Calculated properties

formula, space group, method, bulk modulus [GPa]
Sr₂Ir₄Ga₃Ge, "P-4m2, no. 115", r2SCAN, 124
Ta₂W₃Mo₂, "R-3m, no. 166", r2SCAN, 274